Computed values

- Cl at the Σ13 (431) symmetric tilt grain boundary about [$\bar{1}$11] in fcc Cu, one solute per 0.98 nm² of GB, occupying the most loosely packed Cu site: r2SCAN (remark: this method missed its lab check) segregation energy from a substitutional site in bulk Cu (negative if bound) -1.13 eV